Calculated properties

With HSE06, we obtain for La4CoNi3O10 (space group P-1) a theoretical energy band gap of 2.8 eV.
With HSE06, we obtain for the (10-10) surface plane of trigonal ordered Sn0.5Ge0.25Si0.25 (space group P-3m1) (7.3 Å film with H-terminated surfaces) (remark: doubtful) a theoretical energy band gap of 0.3 eV.
Calculations on the (1 0 0) surface plane of tetragonal RhCo2Ni (space group I4/mmm) (7.1 Å thin film) with PBEsol+DMFT yield a theoretical energy band gap of 0.0 eV.
Calculations on the (1 1 0) surface plane of tetragonal PdCu4Zn5 (space group P4/mmm) (4.2 Å thin film) with GGA-PBEsol yield a theoretical energy band gap of 0.0 eV.
With HISS+SOC, we obtain for monoclinic TiGa2F8 (space group C2/m) a theoretical energy band gap of 3.9 eV.
Calculations on a (100) film of CaFeNiAs2 (around 8 Å in thickness) with PBEsol+DMFT (remark: not the ground state) yield a theoretical energy band gap of 0.0 eV.
Calculations on the (1 1 0) surface plane of monoclinic Au2CuSn4 (space group C2/m) (7.7 Å thin film) with HSE06 yield a theoretical energy band gap of 0.0 eV.
Calculations on GaAlNAs (space group Pmn21) with HSE06 yield a theoretical energy band gap of 0.0 eV.
Calculations on the (001) surface of MgS2 (space group Pa-3) (12.1 Å film) with HSE06 yield a theoretical energy band gap of 3.6 eV.
With GGA-PBEsol, we obtain for the (1 0 0) surface plane of monoclinic W5Mo4 (space group C2/m) (18.9 Å thin film) a theoretical energy band gap of 0.0 eV.
With GGA-PBEsol, we obtain for orthorhombic Hf3NiGe2 (space group Pnma) a theoretical energy band gap of 0.0 eV.
Calculations on a sheet of monoclinic TeS2 (space group C2) (number of layers: 4) with LDA yield a theoretical energy band gap of 1.4 eV.
Calculations on KLiCrO4 (space group I-4) with HSE06 yield a theoretical energy band gap of 4.7 eV.
With LDA (VWN), we obtain for tetragonal Li2V2Os2SnPb (space group P-4m2) (remark: doubtful: the gap is so narrow that the bands may be crossed or inverted) a theoretical energy band gap of 0.0 eV.
Calculations on the (11-20) surface plane of rhombohedral Ca4Ag2InGa (space group R-3m) (10.4 Å thin film) with LDA yield a theoretical energy band gap of 0.0 eV.
Calculations on the (1 0 0) surface plane of tetragonal RbKCaH4 (space group I4mm) (8.8 Å thin film) with HSE12s yield a theoretical energy band gap of 4.0 eV.
Calculations on monoclinic In3GaAl2N6 (space group C2) with GGA-PBEsol yield a theoretical energy band gap of 1.0 eV.
Calculations on a (001) film of Sc2GaSn3 (thickness ≈ 8 Å, indices referred to the ordered cell, Zn substituted for the outermost Sn) with HSE06 yield a theoretical energy band gap of 0.0 eV.
Calculations on triclinic Ta5Cu (space group P-1) with HSE06 yield a theoretical energy band gap of 0.0 eV.
With r²SCAN, we obtain for rhombohedral CaZnPH (space group R-3m) a theoretical energy band gap of 1.1 eV.
Calculations on a (11-20) film of ScInAl (approx. thickness 14 Å, Ga instead of the outermost Al) with HISS yield a theoretical energy band gap of 0.0 eV.
Calculations on the (001) surface of Sc6Ru5Co (space group Immm) (20.0 Å film) with vdW-DF-cx yield a theoretical energy band gap of 0.0 eV.
With HSE06, we obtain for the (100) surface of Pd4AuIn (space group C2/m) (16.8 Å film) a theoretical energy band gap of 0.0 eV.
Calculations on the (0 0 1) surface plane of orthorhombic KAgF3 (space group Pnma) (12.0 Å thin film) with LDA yield a theoretical energy band gap of 0.0 eV.
Calculations on the (0 0 1) surface plane of monoclinic FeCr2S4 (space group C2/m) (5.1 Å thin film) with HSE06 yield a theoretical energy band gap of 0.0 eV.
Calculations on orthorhombic Mg3HgSe2Te2 (space group Amm2) with HSE06 yield a theoretical energy band gap of 1.7 eV.
Calculations on the (0 0 1) surface plane of monoclinic La2NiAu2 (space group C2/m) (10.5 Å thin film) with HSE06 yield a theoretical energy band gap of 0.0 eV.
With HISS, we obtain for a (001) film of Sc5Si2Te2 (thickness ≈ 11 Å, indices referred to the ordered cell, Y substituted for the outermost Sc) a theoretical energy band gap of 0.0 eV.
Calculations on the (001) surface of PdHg (space group P213) (13.0 Å film) with HSE12 yield a theoretical energy band gap of 0.0 eV.
With r²SCAN, we obtain for orthorhombic TiTa5W6 (space group Immm) a theoretical energy band gap of 0.0 eV.
Calculations on the (10-10) surface plane of hexagonal Mg5Bi (space group P-62m) (19.2 Å thin film) with GGA-PBEsol yield a theoretical energy band gap of 0.0 eV.
Calculations on monoclinic Sc8Sn2Se3S3 (space group C2/m) with HISS yield a theoretical energy band gap of 0.0 eV.